Calculated properties

When the reaction O-H* + MoOCl4 → O-MoOCl3* + HCl at a full inhibitor layer of acetylacetone (enol) (bound by Hacac + OH* → C5H7O2* + H2O; 3.6 per nm²) on a-Al2O3 slab with 7.2 surface OH per nm² (10 Pa gas pressure, 1.11 nm² cell) is calculated with transition-state theory on optB88-vdW//r2SCAN+rVV10 (remark: not checked against measurements; from a constrained structure, not a true saddle; one patch of a glass that a learned potential made; the adsorbed precursor is ionized, so this holds only at about one per cell; the slab has a lower form; with estimated vibrations), the Arrhenius activation energy of the reaction from the adsorbed state (400 °C) is 1.97 eV and the log10 of the rate constant of the reaction from the adsorbed state in s⁻¹ (400 °C) is -2.5.
When the reaction HfCp(NMe2)3 → C11H22HfN3* + H* (by C-H scission; HfCp(NMe2)3 = (cyclopentadienyl)tris(dimethylamido)hafnium) at a full inhibitor layer of methanesulfonic acid (bound by MeSO3H → CH3SO3* + ½ H2; 5.7 per nm²), less one molecule per cell, on bare Ru(0001) (1.57 nm² cell, gas at 10 Pa) is calculated with transition-state theory on r2SCAN+rVV10 (remark: not checked against measurements; the inhibitors move aside, over an unknown barrier; with estimated vibrations), the Arrhenius activation energy of the reaction from the adsorbed state (250 °C) is 1.05 eV, the log10 of the prefactor of the reaction from the adsorbed state in s⁻¹ (250 °C) is 8.4, the log10 of the rate constant of the reaction from the adsorbed state in s⁻¹ (250 °C) is -1.8 and the log10 of the reaction probability per collision (250 °C) is -15.1.
We ran transition-state theory on optB88-vdW//r2SCAN+rVV10 on the reaction MoO2Cl2 → MoO2Cl* + Cl* at a full inhibitor layer of bis(dimethylamino)dimethylsilane (bound by SiMe2(NMe2)2 → SiC4H12N* + C2H6N*; 1.1 per nm²) on clean TiN(100) surface (10 Pa gas pressure, 1.78 nm² cell) (remark: not checked against measurements; from a constrained structure, not a true saddle; with estimated vibrations) and found that its Arrhenius activation energy of the reaction from the adsorbed state (400 °C) is 0.48 eV, its log10 of the rate constant of the reaction from the adsorbed state in s⁻¹ (400 °C) is 9.7, its log10 of the reverse rate constant in s⁻¹ (400 °C) is 9.1 and its log10 of the forward rate per site in s⁻¹, ignoring the reverse reaction (400 °C) is 4.2.
When the reaction Mo(CO)6 → Mo(CO)5* + CO* at a full inhibitor layer of bis(dimethylamino)dimethylsilane (bound by SiMe2(NMe2)2 → SiC4H12N* + C2H6N*; 1.3 per nm²) on bare W(110) (1.48 nm² cell, gas at 10 Pa) is calculated with transition-state theory on r2SCAN+rVV10 (remark: not checked against measurements; from a constrained structure, not a true saddle; other bonds change too; the inhibitors move aside, over an unknown barrier; the rate leaves out the wait in a deeper state, so may be far too fast; the top may be a constrained point on the way into the layer; with estimated vibrations), the Arrhenius activation energy of the reaction from the adsorbed state (250 °C) is 0.10 eV, the log10 of the prefactor of the reaction from the adsorbed state in s⁻¹ (250 °C) is 10.4, the log10 of the rate constant of the reaction from the adsorbed state in s⁻¹ (250 °C) is 9.5, the log10 of the reverse rate constant in s⁻¹ (250 °C) is -10.4 and the log10 of the reaction probability per collision (250 °C) is -3.7.
We ran transition-state theory on optB88-vdW//r2SCAN+rVV10 on the reaction [C4H9S]* + TaCl5 → Cl* + [C4H9S]TaCl4 at a full inhibitor layer of butanethiol (bound by BuSH → C4H9S* + ½ H2; 6.1 per nm²), less one molecule per cell, on bare Cu(111) (1.48 nm² cell, gas at 10 Pa) (remark: not checked against measurements; from a constrained structure, not a true saddle; the top may be a constrained point on the way into the layer; with estimated vibrations) and found that its Arrhenius activation energy of the reaction from the adsorbed state (400 °C) is 1.18 eV, its log10 of the rate constant of the reaction from the adsorbed state in s⁻¹ (400 °C) is 3.3 and its log10 of the reaction probability per collision (400 °C) is -7.7.
When the reaction O-H* + HfCpCl3 → O-Hf(C5H5)Cl2* + HCl (HfCpCl3 = trichloro(cyclopentadienyl)hafnium) at a full inhibitor layer of acetic acid (bound by AcOH + OH* → C2H3O2* + H2O; 3.4 per nm²), less one molecule per cell, on a-SiO2 slab with 4.1 surface OH per nm² (10 Pa gas pressure, 1.45 nm² cell) is calculated with transition-state theory on optB88-vdW//r2SCAN+rVV10 (remark: not checked against measurements; one patch of a glass that a learned potential made; the slab has a lower form; with estimated vibrations), the Arrhenius activation energy of the reaction from the adsorbed state (250 °C) is 0.54 eV, the log10 of the rate constant of the reaction from the adsorbed state in s⁻¹ (250 °C) is 7.9, the log10 of the reverse rate constant in s⁻¹ (250 °C) is 11.0, the Arrhenius activation energy of desorption of the gaseous product (250 °C) is 0.28 eV, the log10 of the rate constant of desorption of the gaseous product in s⁻¹ (250 °C) is 11.8 and the log10 of the reaction probability per collision (250 °C) is -0.7.
We ran transition-state theory on ωB97M-V//r2SCAN+rVV10 on the reaction O-H* + Ru(EtCp)2 → O-Ru(EtCp)* + EtCpH (Ru(EtCp)2 = bis(ethylcyclopentadienyl)ruthenium) at a full inhibitor layer of butylphosphonic acid (bound by BuPO3H2 + OH* → PC4H10O3* + H2O; 3.3 per nm²), less one molecule per cell, on a-HfO2 slab with 6.7 surface OH per nm² (10 Pa gas pressure, 1.19 nm² cell) (remark: not checked against measurements; an unconfirmed saddle; one patch of a glass that a learned potential made; with estimated vibrations) and found that its Arrhenius activation energy of the reaction from the adsorbed state (250 °C) is 2.34 eV, its log10 of the rate constant of the reaction from the adsorbed state in s⁻¹ (250 °C) is -10.3, its log10 of the reverse rate constant in s⁻¹ (250 °C) is 11.5 and its log10 of the reaction probability per collision (250 °C) is -15.1.
When the reaction O-H* + MoO2Cl2 → O-MoO2Cl* + HCl at a full inhibitor layer of butylphosphonic acid (bound by BuPO3H2 + OH* → PC4H10O3* + H2O; 4.7 per nm²), less one molecule per cell, on amorphous Ta2O5 with 4.7 OH per nm² (1.27 nm² cell, gas at 10 Pa) is calculated with transition-state theory on HSE06-D3(BJ)//r2SCAN+rVV10 (remark: not checked against measurements; one patch of a glass that a learned potential made; the reference layer relaxed to a lower form; the slab has a lower form; with estimated vibrations), the Arrhenius activation energy of the reaction from the adsorbed state (400 °C) is 1.96 eV, the log10 of the rate constant of the reaction from the adsorbed state in s⁻¹ (400 °C) is -1.4, the log10 of the reverse rate constant in s⁻¹ (400 °C) is 6.8 and the log10 of the reaction probability per collision (400 °C) is -9.7.
We ran transition-state theory on optB88-vdW//r2SCAN+rVV10 on the reaction O-H* + HfCl4 → O-HfCl3* + HCl at a full inhibitor layer of acetylacetone (enol) (bound by Hacac + OH* → C5H7O2* + H2O; 3.0 per nm²) on hydroxylated m-ZrO2(-111) with 4.5 bridging OH/nm² (10 Pa gas pressure, 1.33 nm² cell) (remark: not checked against measurements; from a constrained structure, not a true saddle; with estimated vibrations) and found that its Arrhenius activation energy of the reaction from the adsorbed state (250 °C) is 0.75 eV, its log10 of the rate constant of the reaction from the adsorbed state in s⁻¹ (250 °C) is 5.1 and its log10 of the reaction probability per collision (250 °C) is -7.7.
We ran transition-state theory on HSE06-D3(BJ)//r2SCAN+rVV10 on the reaction RuO4 → RuO3* + O* (with further changes of bonds, opening one of the surface's Si-N bonds) on F/NH-terminated amorphous Si3N4 (4.3 F nm⁻², 4.3 NH nm⁻²) (10 Pa gas pressure, 1.16 nm² cell) (remark: r2SCAN+rVV10 missed its lab check on sticking probabilities; a higher saddle may lie on the way; an unconfirmed saddle; an upper limit; its edge-sharing tetrahedra may be unusually reactive; one patch of a glass that a learned potential made; the slab has a lower form; with estimated vibrations) and found that its Arrhenius activation energy of the reaction from the adsorbed state (250 °C) is 1.21 eV, its log10 of the rate constant of the reaction from the adsorbed state in s⁻¹ (250 °C) is -0.5, its log10 of the reverse rate constant in s⁻¹ (250 °C) is -14.1 and its log10 of the reaction probability per collision (250 °C) is -10.7.
When the reaction O-H* + Ti(NMe2)4 → O-Ti(NMe2)3* + HNMe2 (Ti(NMe2)4 = tetrakis(dimethylamido)titanium) at a full inhibitor layer of bis(dimethylamino)dimethylsilane (bound by SiMe2(NMe2)2 + H* → SiC4H12N* + C2H7N; 2.0 per nm²), less one molecule per cell, on amorphous TiO2 with 4.1 OH per nm² (1.46 nm² cell, gas at 10 Pa) is calculated with transition-state theory on rev-vdW-DF2//r2SCAN+rVV10 (remark: not checked against measurements; an unconfirmed saddle; one patch of a glass that a learned potential made; with estimated vibrations), the Arrhenius activation energy of the reaction from the adsorbed state (250 °C) is 0.69 eV, the log10 of the rate constant of the reaction from the adsorbed state in s⁻¹ (250 °C) is 6.5, the log10 of the reverse rate constant in s⁻¹ (250 °C) is 3.2 and the log10 of the reaction probability per collision (250 °C) is -7.9.
We ran transition-state theory on r2SCAN+rVV10 on the reaction Ru(tmm)(CO)3 → Ru(tmm)(CO)2* + CO (Ru(tmm)(CO)3 = tricarbonyl(trimethylenemethane)ruthenium) at a full inhibitor layer of aniline (bound by aniline + OH* → C6H6N* + H2O; 4.2 per nm²), less one molecule per cell, on Cu2O(100) with bridging OH at an areal density of 5.6/nm², standing in for copper's native oxide (10 Pa gas pressure, 1.43 nm² cell) (remark: not checked against measurements; from a constrained structure, not a true saddle; with estimated vibrations) and found that its Arrhenius activation energy of the reaction from the adsorbed state (250 °C) is 1.67 eV, its log10 of the prefactor of the reaction from the adsorbed state in s⁻¹ (250 °C) is 12.4, its log10 of the rate constant of the reaction from the adsorbed state in s⁻¹ (250 °C) is -3.8, its log10 of the reverse rate constant in s⁻¹ (250 °C) is 12.0 and its log10 of the reaction probability per collision (250 °C) is -16.2.
When the reaction CoCp2 → C10H9Co* + H* (by C-H scission; CoCp2 = bis(cyclopentadienyl)cobalt) at a full inhibitor layer of (dimethylamino)trimethylsilane (bound by SiMe3(NMe2) → SiC5H14N* + ½ H2; 2.0 per nm²), less one molecule per cell, on bare Co(0001) (1.47 nm² cell, gas at 10 Pa) is calculated with transition-state theory on rev-vdW-DF2//r2SCAN+rVV10 (remark: not checked against measurements; its electronic state is in doubt; with estimated vibrations), the Arrhenius activation energy of the reaction from the adsorbed state (250 °C) is 0.18 eV, the log10 of the rate constant of the reaction from the adsorbed state in s⁻¹ (250 °C) is 9.5, the log10 of the reverse rate constant in s⁻¹ (250 °C) is 4.8 and the log10 of the reaction probability per collision (250 °C) is 0.0.
We ran transition-state theory on optB88-vdW//r2SCAN+rVV10 on the reaction MoO2Br2 → MoO2Br* + Br* at a full inhibitor layer of acetic acid (bound by AcOH → C2H3O* + O* + ½ H2; 3.9 per nm²), less one molecule per cell, on bare Mo(110) surface (10 Pa gas pressure, 1.54 nm² cell) (remark: not checked against measurements; an unconfirmed saddle; with estimated vibrations) and found that its Arrhenius activation energy of the reaction from the adsorbed state (400 °C) is 0.68 eV, its log10 of the rate constant of the reaction from the adsorbed state in s⁻¹ (400 °C) is 8.1, its log10 of the reverse rate constant in s⁻¹ (400 °C) is 6.8 and its log10 of the forward rate per site in s⁻¹, ignoring the reverse reaction (400 °C) is 4.1.
We ran transition-state theory on HSE06-D3(BJ)//r2SCAN+rVV10 on the reaction O-[C3H9Si]* + Ru(EtCp)2 → O-Ru(EtCp)* + [C3H9Si]EtCp (Ru(EtCp)2 = bis(ethylcyclopentadienyl)ruthenium) at a full inhibitor layer of (dimethylamino)trimethylsilane (bound by SiMe3(NMe2) + H* → SiC3H9* + C2H7N; 3.4 per nm²) on Si(100)-(2×1), with one OH and one H on each dimer, and every OH on the same side of the row (1.18 nm² cell, gas at 10 Pa) (remark: not checked against measurements; crowded by its periodic images; from a constrained structure, not a true saddle; with estimated vibrations) and found that its Arrhenius activation energy of the reaction from the adsorbed state (250 °C) is 6.92 eV and its log10 of the rate constant of the reaction from the adsorbed state in s⁻¹ (250 °C) is -55.5.
When the reaction RuCpEt(CO)2 → Ru(C5H5)Et(CO)* + CO (RuCpEt(CO)2 = dicarbonyl(cyclopentadienyl)(ethyl)ruthenium) on AlN(0001), with NH2 on three in four of the top Al atoms and NH3 on the rest (1.00 nm² cell, gas at 10 Pa) is calculated with transition-state theory on HSE06-D3(BJ)//r2SCAN+rVV10 (remark: r2SCAN+rVV10 missed its lab check on sticking probabilities; a lower path may exist; the polar slab has an unscreened field), the Arrhenius activation energy of the reaction from the adsorbed state (250 °C) is 2.14 eV, the log10 of the rate constant of the reaction from the adsorbed state in s⁻¹ (250 °C) is -6.8, the log10 of the reverse rate constant in s⁻¹ (250 °C) is 6.8 and the log10 of the reaction probability per collision (250 °C) is -19.3.
We ran transition-state theory on r2SCAN+rVV10 on the reaction O-H* + Ge2H6 → O-GeH2(GeH3)* + H2 on amorphous Si2N2O with 1.7 NH2, 3.4 OH and 3.4 NH per nm² (1.18 nm² cell, gas at 10 Pa) (remark: this method missed its lab check on sticking probabilities; its edge-sharing tetrahedra may be unusually reactive; one patch of a glass that a learned potential made; the slab has a lower form; with estimated vibrations) and found that its Arrhenius activation energy of the reaction from the adsorbed state (250 °C) is 1.66 eV, its log10 of the prefactor of the reaction from the adsorbed state in s⁻¹ (250 °C) is 11.2, its log10 of the rate constant of the reaction from the adsorbed state in s⁻¹ (250 °C) is -4.8, its log10 of the reverse rate constant in s⁻¹ (250 °C) is -2.0 and its log10 of the reaction probability per collision (250 °C) is -17.2.
We ran transition-state theory on optB88-vdW//r2SCAN+rVV10 on the reaction Ge-H* + SiMe3(NMe2) → Ge-SiMe3* + HNMe2 (SiMe3(NMe2) = (dimethylamino)trimethylsilane) on Ge(100)-(2×1), with one H on each dimer atom (1.28 nm² cell, gas at 10 Pa) (remark: r2SCAN+rVV10 missed its lab check on sticking probabilities) and found that its Arrhenius activation energy of the reaction from the adsorbed state (250 °C) is 0.92 eV, its log10 of the rate constant of the reaction from the adsorbed state in s⁻¹ (250 °C) is 2.1, its log10 of the reverse rate constant in s⁻¹ (250 °C) is 2.6 and its log10 of the reaction probability per collision (250 °C) is -9.9.
We ran transition-state theory on r2SCAN+rVV10 on the reaction Ru(EtCp)2 → C14H17Ru* + H* (by C-H scission, and then H2O leaves to the gas; Ru(EtCp)2 = bis(ethylcyclopentadienyl)ruthenium) at a full inhibitor layer of acetic acid (bound by AcOH + OH* → C2H3O2* + H2O; 5.7 per nm²), less one molecule per cell, on wurtzite CoO(0001) with 5.7 bridging OH per nm² (a model of cobalt's native oxide) (1.40 nm² cell, gas at 10 Pa) (remark: not checked against measurements; with estimated vibrations) and found that its Arrhenius activation energy of the reaction from the adsorbed state (250 °C) is 1.52 eV, its log10 of the prefactor of the reaction from the adsorbed state in s⁻¹ (250 °C) is 12.7, its log10 of the rate constant of the reaction from the adsorbed state in s⁻¹ (250 °C) is -1.9, its log10 of the reverse rate constant in s⁻¹ (250 °C) is 11.8, its Arrhenius activation energy of desorption of the gaseous product (250 °C) is 1.22 eV and its log10 of the prefactor of desorption of the gaseous product in s⁻¹ (250 °C) is 17.1.
We ran transition-state theory on r2SCAN+rVV10 on the reaction O-H* + Hf(NMe2)4 → O-Hf(NMe2)3* + HNMe2 (Hf(NMe2)4 = tetrakis(dimethylamido)hafnium) at a full inhibitor layer of butanethiol (bound by BuSH + OH* → C4H9S* + H2O; 5.2 per nm²), less one molecule per cell, on a-InGaZnO4 slab with 6.9 surface OH per nm² (10 Pa gas pressure, 1.16 nm² cell) (remark: not checked against measurements; a surface atom is drawn up, over an unknown barrier; an unconfirmed saddle; one patch of a glass that a learned potential made; the slab has a lower form; with estimated vibrations) and found that its Arrhenius activation energy of the reaction from the adsorbed state (250 °C) is 1.34 eV, its log10 of the prefactor of the reaction from the adsorbed state in s⁻¹ (250 °C) is 10.0, its log10 of the rate constant of the reaction from the adsorbed state in s⁻¹ (250 °C) is -2.9, its log10 of the reverse rate constant in s⁻¹ (250 °C) is 8.6 and its log10 of the reaction probability per collision (250 °C) is -16.7.